Q: What does r²SCAN give for interstitial Fe in m-hafnia (total magnetic moment 3 μB for q = +3 and 4 μB for q = +2) (remark: the spin is unsure)?
A: The mass-weighted displacement ΔQ between the charge states (+3/+2) is 2.07 amu^½ Å and the largest displacement of an atom between the charge states (+3/+2) is 0.14 Å.

Q: What does rev-vdW-DF2 give for a lone Mn adatom on biaxially stretched single-layer WS₂ (3% tensile strain) (remark: the same calculation in r2SCAN+rVV10 missed its lab check on barriers; a closer site of lower spin may have been missed; functionals disagree on its spin)?
A: The hopping diffusion barrier in the easiest direction is 0.222 eV.

Task: estimate the r2SCAN-D4//ωB97X-D3(BJ) result for the product complex of the gas-phase ligand exchange PtCl2(CO)2 + Ga(CH3)3 → Pt(CH3)Cl(CO)2 + Ga(CH3)2Cl (singlet) (remark: not checked against measurements).
Answer: enthalpy at 298 K relative to the separated reactants -139.5 kJ/mol

Q: What does HISS give for oxygen interstitial (O_i) in low-density amorphous InGaZnO₄, density 4.75 g/cc (remark: a learned potential made the glass; not checked against measurements; a lower hop is often missed)?
A: The standard deviation over sites of the lowest single-hop barrier (charge -2, the spare oxide ion moves on) is 0.33 eV.

Task: estimate the PBEsol result for the band of the rock of CH3 bonded to Hf (the higher in wavenumber of 2 such; one mode per cell) at the reacting site after the step O-H* + HfCp2Me2 → O-Hf(C5H5)2Me* + CH4 on α-cristobalite SiO2(101) with 4.9 single silanols per nm² (1.6 nm² cell) (remark: not checked against measurements; the product may have lower forms).
Answer: infrared intensity (per cell, field normal to the surface) 0.0 km/mol

Q: What does rev-vdW-DF2 give for Ni(CH3C(O)CHC(CH2)O) adsorbed on Al-terminated NiAl(100)?
A: The longest C-O bond length within the adsorbate is 1.48 Å.

Q: What does rev-vdW-DF2 give for an antiparallel bilayer of MoGe2N4 in AbBcBbA BaAcAaB stacking (atomic planes listed from the bottom, A/B/C for anions and a/b/c for cations) (remark: not checked against measurements)?
A: The valence band maximum relative to the vacuum above is -5.654 eV and the conduction band minimum relative to the vacuum above is -4.748 eV.

Task: estimate the result of a mean-field microkinetic model on RPBE//rev-vdW-DF2 (worse than guessing on published processes) for thermal ALD of NiSi from sequential NiCl₂ and then SiH₃Cl pulses on mixed Ni/Si-terminated NiSi(010) (b < a < c axis setting) (doses: 10 Pa for 2 s then 100 Pa for 10 s, with 5 s purges) (remark: this model missed its lab check; growth may be false or begin too cold, as the functionals may put it too far downhill; growth from the precursor alone may be false; some by-products' volatility is assumed; saturation is unsure, as dense layers rebuild the surface; self-limited growth, off the film's composition; the amount may depend on the film's assumed reach).
Answer: net Ni growth per cycle (100 °C) 9.5 atoms/nm², net Si growth per cycle (100 °C) 5.3 atoms/nm², net Ni growth per cycle (300 °C) 15 atoms/nm², net Si growth per cycle (300 °C) 27 atoms/nm², net Ni growth per cycle (400 °C) 23 atoms/nm² and net Si growth per cycle (400 °C) 46 atoms/nm²

Q: What does transition-state theory on ωB97M-V//r2SCAN+rVV10 give for the ligand transfer F* + HCOOH → HCOO* + HF, which hands HCOO to a top Zr atom (originally bonded to 5 F and 3 O) on fluorinated monoclinic ZrO2(-111), with 18.0 F per nm² (1.33 nm² cell) (remark: r2SCAN+rVV10 missed its lab check on barriers; the products lie above the transition state; the starting site has a lower form; the surface is metastable, as it has a lower form)?
A: The log10 of the rate of crossing the barrier in s⁻¹ (from the gas at 1 Torr, per free site, 250 °C) is 3.5, the log10 of the rate of crossing the barrier in s⁻¹ (from the gas at 1 Torr, per free site, 350 °C) is 3.0, the log10 of the rate constant of crossing the barrier in s⁻¹ (from the adsorbed state, 150 °C) is 2.6, the log10 of the rate constant of crossing the barrier in s⁻¹ (from the adsorbed state, 250 °C) is 4.4 and the log10 of the rate constant of crossing the barrier in s⁻¹ (from the adsorbed state, 350 °C) is 5.7.

Q: What does HSE06 give for O on N's site next to Zr on Al's site in wurtzite AlN (P63mc) (charge 0, spin 1, about Cs symmetry, nucleus: Al with 3 N at 1.88 to 1.93 Å and 1 O at 1.97 Å, 2.76 Å from the atom with the most spin) (remark: the ground state is unsure)?
A: The quadrupole coupling eQVzz/h of ²⁷Al is 12.5 MHz, the field-gradient asymmetry η is 0.09, the net spin on the atom (in its Voronoi cell) is 0.186 electrons, the net s spin on the atom (in its PAW sphere) is 0.006 electrons, the net p spin on the atom (in its PAW sphere) is 0.026 electrons and the net d spin on the atom (in its PAW sphere) is 0.021 electrons.

Q: What does LAK on r2SCAN geometries give for an In atom (bonded to 6 O and 1 H; to 6 O without the defect; 2.14 Å from the defect) at an O vacancy holding one H (charge +1; as H on metal; the missing O was bonded to 3 In and 1 Ga; nearest metals In at 2.1 Å, Ga at 2.2 Å, In at 2.2 Å, In at 2.5 Å and In at 3.4 Å) in amorphous In-Ga-O with In:Ga = 3:1 (remark: such values missed their lab check, which had only other elements; a learned potential made the glass)?
A: The quadrupole coupling C_Q of ¹¹⁵In is 121 MHz.

Q: What does LAK on r2SCAN geometries give for an O atom (bonded to 2 In and 1 Zn; to 2 In and 2 Zn without the defect; 3.45 Å from the defect) at two interstitial H from a split H2 (charge 0; as one H on metal and a hydroxyl; the metals nearest to either H are Zn at 1.7 Å, In at 2.1 Å, In at 2.6 Å, In at 2.8 Å and In at 2.9 Å) in amorphous In-Zn-O with In:Zn = 2:1 (remark: such values missed their lab check; a learned potential made the glass)?
A: The quadrupole coupling C_Q of ¹⁷O is 3.64 MHz.

Task: estimate the r2SCAN+rVV10 result for Fe_4 cluster on the clean RuAl(110) surface (most stable configuration found, no reaction with the surface) (remark: this method missed its lab check; the program warned about an electronic state; the slab's magnetism may be an artefact).
Answer: binding energy per atom against isolated adatoms (positive if bound) 0.15 eV, energy to detach one atom as an isolated adatom 0.31 eV, energy per atom relative to the bulk metal 0.58 eV, binding energy per atom against free atoms (positive if bound) 4.31 eV and energy to split into adsorbed clusters of 2 and 2 atoms 0.30 eV

Task: estimate the optB86b-vdW on r2SCAN geometries result for substitutional Cd on the Ta site in Ta₄N₃ (I4/mmm, no. 139) (defect rock-salt structure with ordered vacancies, lowest of the crystallographically distinct sites) (remark: not checked against measurements).
Answer: solution energy (against bulk Cd and bulk Ta) 3.11 eV

Q: What does RPBE//rev-vdW-DF2 give for Cl atom transfer from adsorbed SiClI₃ to the Si-terminated Mo₅Si₃(110) surface, leaving SiI₃*?
A: The activation barrier from the adsorbed reactant is 0.69 eV and the energy of the transition state relative to the gas-phase reactant is 0.05 eV.

Task: estimate the HISS result for a single germanium vacancy near the boundary between SiO₂ and (001) Si₀.₇₅Ge₀.₂₅ pseudomorphically strained to silicon (6.1 Å deep on the Si₀.₇₅Ge₀.₂₅ side of interface 2, site with 1 Ge and 3 Si bonds, EF = E_VBM(Si₀.₇₅Ge₀.₂₅), μ from Ge) (remark: one site in one model; a nearby site is lower; a lower state of another sort isn't counted; not checked against measurements).
Answer: formation energy (charge +1) 4.18 eV and formation energy (charge 0) 4.46 eV

Task: estimate the dielectric-dependent range-separated hybrid r2SCAN result for OH on S's site in free-standing monolayer PdS2 (pentagonal) (remark: such values missed their lab check).
Answer: transition level above valence band (+1/0) 0.53 eV, transition level below conduction band (+1/0) 2.23 eV, transition level relative to the vacuum level (+1/0) -6.00 eV, transition level above valence band (0/-1) 1.68 eV, transition level below conduction band (0/-1) 1.08 eV and transition level relative to the vacuum level (0/-1) -4.85 eV

Task: estimate the r²SCAN result for CaO (Fm-3m) (in tension along [110], other stresses relaxed).
Answer: transverse strain (perpendicular to the load and to [001], at 1% tensile strain) -0.2 %, transverse strain (perpendicular to the load and to [001], at 2.5% tensile strain) -0.5 %, transverse strain (perpendicular to the load and to [001], at 5% tensile strain) -1.0 %, transverse strain (perpendicular to the load and to [001], at 7.5% tensile strain) -1.3 %, transverse strain (perpendicular to the load and to [001], at 10% tensile strain) -1.4 % and transverse strain (perpendicular to the load and to [001], at 12.5% tensile strain) -1.5 %

Task: estimate the r²SCAN result for Cr_Si at the C-core Lomer edge dislocation in silicon carbide (SiC) (F4̄3m, no. 216) (Burgers vector 1/2⟨110⟩, line along ⟨110⟩, glide plane (001), core structure: 5/7 ring, one defect per 12.3 Å of line) (remark: this method missed its lab check in Si; the crystal between the cell's cores is strongly sheared).
Answer: binding energy to the dislocation (positive if they attract, Fermi level 0.34 eV above the valence band) 0.69 eV and binding energy to the dislocation (positive if they attract, Fermi level 1.66 eV above the valence band) 1.10 eV

Q: What does r2SCAN+rVV10 on rev-vdW-DF2 geometries give for an ordered monolayer of the phosphonic acid C11H25O4P (R-PO(OH)2 → RPO3H* + ½ H2, R = 11-hydroxyundecyl) on clean Rh(111) (remark: not checked against measurements; a small difference, which magnifies errors)?
A: The reaction energy per added molecule (on going from 3.22 to 4.02 per nm², negative if favourable) is -3.1 eV and the reaction energy per added molecule (on going from 4.02 to 4.60 per nm², negative if favourable) is -2.4 eV.

Task: estimate the ωB97M-V//ωB97X-D3(BJ) result for a ligand-transfer intermediate in the gas-phase reaction TaI₅ + TiCl₄ → TaClI₄ + TiCl₃I (spin multiplicity 1, containing both the breaking and the forming bonds) (remark: not checked against measurements).
Answer: enthalpy at 298 K relative to the separated reactants -29.2 kJ/mol

Q: What does HSE06 give for a pair made of substitutional Zn on the Ga site and substitutional In on the Ga site in β-gallium(III) oxide (charge 0, spin 1/2, on the Ga site with 4 O at a mean 1.84 Å and the Ga site with 6 O at a mean 2.00 Å, about Cs symmetry, nucleus: Ga with 6 O at 1.88 to 2.10 Å, 4.35 Å from the atom with the most spin, mean of 2 alike) (remark: the isotropic part lacks core polarization)?
A: The isotropic ⁶⁹Ga hyperfine coupling a is -3.70 MHz and the axial ⁶⁹Ga hyperfine coupling b (A∥ = a + 2b) is 0.30 MHz.

Task: estimate the r2SCAN with semicore states result for an O atom (bonded to 1 In and 3 Ga at 1.84 to 2.23 Å) in amorphous In-Ga-O with In:Ga = 1:1 (quenched sample no. 8, free of defects) (remark: such values missed their lab check; a learned potential made the glass).
Answer: quadrupole coupling C_Q of ¹⁷O 1.62 MHz

Task: estimate the RPBE//r2SCAN+rVV10 result for the etch step CCl4(g) → CCl3 (on 2 Ga) + Cl (on 1 Ga), where the CCl3 is held only through its Cl, with no bond from its C to the surface (CCl4 breaking its C-Cl bond) on clean GaN(101̄0) (simulation box with 0.99 nm² in-plane area) (remark: not checked against measurements).
Answer: adsorption energy before reaction (negative if bound) 0.12 eV

Q: What does r2SCAN+rVV10 on rev-vdW-DF2 geometries give for an ordered monolayer of the thiol C8H18S (R-SH → RS* + ½ H2, R = octyl) on clean Pd(111) (4.36 molecules per square nanometre, with 2 in the computational cell) (remark: not checked against measurements; r2SCAN+rVV10's magnetism here may be an artefact)?
A: The reaction energy per molecule (from the uncoated surface and the gas, negative if favourable) is -2.34 eV and the work function of the uncoated surface is 5.34 eV.

Task: estimate the PBEsol ΔSCF on r2SCAN geometries result for a pair made of a vacant P site and substitutional Sn on the In site in ZB indium phosphide (charge 0, atom: Sn with 3 P at 2.60 to 2.64 Å, part of the defect) (remark: such values missed their lab check, which had only other elements; one k-point can split like atoms by about 0.3 eV).
Answer: core-level Sn 3d binding-energy shift (relative to Sn on In's site at charge +1) -1.13 eV

Task: estimate the harmonic transition-state theory on RPBE//rev-vdW-DF2 result for the reaction MoH2Cp2* + O* → MoH2(Cp)* + cyclo[CH(O)CHCHCHCH]* on Mo(321) precovered with 10.8 O per nm² (1.67 nm² cell) (remark: an adsorbate's ring lies on the surface, and has nearly left its metal; an adsorbed state may be short-lived; it may split as it lands; the barrier may be far too high, as the path may not begin at the reactant's lowest pose; the layer rearranges into a higher form than its reference, and a lower one may exist; the barrier may be too low, as DFT didn't follow the whole path; DFT didn't follow the whole path; may be too fast, as any rise to the separated fragments isn't counted).
Answer: log10 of the forward rate constant in s⁻¹ (200 °C, per site at unit coverages) -14.9, log10 of the forward rate constant in s⁻¹ (300 °C, per site at unit coverages) -10.1 and log10 of the forward rate constant in s⁻¹ (400 °C, per site at unit coverages) -6.8

Task: estimate the r2SCAN on PBEsol geometries result for Zn_Zr at the prismatic ⟨a⟩ edge dislocation in zirconium (Zr) (P6₃/mmc, no. 194) (b = 1/3⟨11-20⟩, line direction [0001], slip plane (11̄00), one defect per 10.2 Å of dislocation line) (remark: this method missed its lab check in other metals).
Answer: binding energy to the dislocation (positive if they attract) 0.71 eV

Task: estimate the ωB97M-V/SMD//B3LYP-D4 result for the first transition state in the aqueous cleavage of the Si-O bond of Si(OH)3-OGe(OH)3 (a cluster model of SiGe's oxide) by HF with HCl (3 further explicit waters, etchant at 1 mol/L, its parts already together, associative path; at this point: Si-F forms).
Answer: Si-O Wiberg bond order (bond to the leaving group) 0.70, intrinsic atomic orbital charge on the central Si 1.92 e, intrinsic atomic orbital charge on the leaving O -0.97 e and Si-F Wiberg bond order (forming bond) 0.21

Q: What does r2SCAN+rVV10//rev-vdW-DF2 give for the reaction IrF6* → IrF5* + F* on Si-terminated IrSi(011) (axes b < a < c) precovered with 3.8 N(CH3)2 per nm² (slab area 1.57 × 10⁻¹⁴ cm² per cell) (remark: the same calculation in rev-vdW-DF2 missed its lab check on clean surfaces' barriers; the layer rearranges into a higher form than its reference, and a lower one may exist)?
A: The activation barrier from the adsorbed reactant is 0.40 eV.

Q: What does r2SCAN ΔSCF on r2SCAN+rVV10 geometries give for a C atom (in C2H5O; bonded to 2 H, O and C) of reacted EtOH (split into C2H5O (on C) and H (on C)) on symmetrically dimerized bare diamond(100)(2×1) surface (0.99 nm⁻² coverage) (remark: other products may be lower)?
A: The core-level C 1s binding energy (from the vacuum level of the adsorbate-free surface, calibrated to one measured line) is 291.64 eV, the core-level C 1s binding-energy shift (relative to the substrate's own line) is 0.69 eV, the initial-state part of the C 1s shift (relative to the substrate's own line) is -0.36 eV and the final-state (screening) part of the C 1s shift (relative to the substrate's own line) is 1.05 eV.

Task: estimate the DD-PBE0 on HSE06 geometries result for O on P's site next to interstitial H in zinc-blende GaP (F-43m) (charge +1, spin 1/2, about Cs symmetry, nucleus: P with 4 Ga at 2.35 to 2.36 Å, 5.82 Å from the atom with the most spin, mean of 2 alike) (remark: this charge is never the stable one; the isotropic part lacks core polarization).
Answer: isotropic ³¹P hyperfine coupling a 35.8 MHz and axial ³¹P hyperfine coupling b (A∥ = a + 2b) 5.78 MHz